* Re3Ru5 [P-6m2, hexagonal]: PET-OMAD-S (machine-learned potential) shear modulus (Hill average) 159.7 GPa, Young's modulus (Hill average) 412.2 GPa, elastic constant C11 541.9 GPa, elastic constant C12 232.7 GPa, elastic constant C13 200.0 GPa, elastic constant C33 600.2 GPa
* CuSi2P3 [Imm2]: PET-OMAD-S (machine-learned potential) shear modulus (Hill average) 49.84 GPa, Young's modulus (Hill average) 128.5 GPa, Poisson's ratio (Hill average) 0.289, longitudinal speed of sound in a polycrystal 7.104 km/s, transverse speed of sound in a polycrystal 3.870 km/s, elastic Debye temperature 493.3 K
* Cu2GeSSe2 [Imm2, orthorhombic]: PET-MAD-S 1.6 (machine-learned potential) shear modulus (Hill average) 27.18 GPa, Young's modulus (Hill average) 72.06 GPa, Poisson's ratio (Hill average) 0.325, longitudinal speed of sound in a polycrystal 4.467 km/s, transverse speed of sound in a polycrystal 2.272 km/s, elastic Debye temperature 277.1 K
* chalcopyrite CuGaSe2: r²SCAN shear modulus (Hill average) 32.39 GPa, Young's modulus (Hill average) 84.16 GPa, elastic constant C11 96.88 GPa, elastic constant C12 55.58 GPa, elastic constant C13 56.49 GPa
* Li2AlGaS3Se [P1, triclinic]: PET-OMat-S+D3(BJ) (machine-learned potential) shear modulus (Hill average) 21.60 GPa, Young's modulus (Hill average) 56.35 GPa, highest zone-centre vibration of the computed cell 435.2 cm⁻¹, energy of mixing from Li2Ga2S3Se and Li2Al2S3Se in the C2 structure 0.684 meV/atom, Poisson's ratio (Hill average) 0.304, longitudinal speed of sound in a polycrystal 5.102 km/s
* CsLiZnO2 [I-4m2, tetragonal]: PBEsol shear modulus (Hill average) 28.23 GPa, Young's modulus (Hill average) 72.57 GPa, elastic constant C11 140.6 GPa, elastic constant C12 20.24 GPa, elastic constant C13 27.21 GPa
* Li2SiS3 [Cc, monoclinic]: PBEsol shear modulus (Hill average) 15.90 GPa, Young's modulus (Hill average) 41.79 GPa, Poisson's ratio (Hill average) 0.314, longitudinal speed of sound in a polycrystal 5.418 km/s, transverse speed of sound in a polycrystal 2.820 km/s
* Cd2HgZn3S6 [P3m1]: PET-OMat-S (machine-learned potential) shear modulus (Hill average) 23.05 GPa, Young's modulus (Hill average) 61.09 GPa, elastic constant C11 86.79 GPa, elastic constant C12 43.92 GPa, elastic constant C13 38.23 GPa, elastic constant C33 111.5 GPa
* Lu2Mn3NiGe4 [C222, orthorhombic]: r²SCAN (remark: doubtful) shear modulus (Hill average) 49.83 GPa, Young's modulus (Hill average) 125.7 GPa, highest zone-centre vibration of the computed cell 294.0 cm⁻¹, energy of mixing from LuMn2Ge2 and LuNi2Ge2 in the I4/mmm structure 21.86 meV/atom, Poisson's ratio (Hill average) 0.262, longitudinal speed of sound in a polycrystal 4.265 km/s
* InGa3S4Te2 [P1, triclinic]: PET-OMat-S (machine-learned potential) shear modulus (Hill average) 16.28 GPa, Young's modulus (Hill average) 39.67 GPa, highest zone-centre vibration of the computed cell 361.2 cm⁻¹, energy of mixing from Ga2S2Te and In2S2Te in the Cc structure -2.067 meV/atom, Poisson's ratio (Hill average) 0.218, longitudinal speed of sound in a polycrystal 3.294 km/s
* BaMgAu2Si2 [P-3m1, trigonal]: MACE-MPA-0 (machine-learned potential) shear modulus (Hill average) 32.54 GPa, Young's modulus (Hill average) 84.02 GPa, elastic constant C11 130.5 GPa, elastic constant C12 51.11 GPa, elastic constant C13 42.39 GPa, elastic constant C33 85.87 GPa
* Sc4Bi3Te [Cmmm]: PET-MAD-S 1.6 (machine-learned potential) shear modulus (Hill average) 32.11 GPa, Young's modulus (Hill average) 81.45 GPa, Poisson's ratio (Hill average) 0.268, longitudinal speed of sound in a polycrystal 3.749 km/s, transverse speed of sound in a polycrystal 2.110 km/s, elastic Debye temperature 233.3 K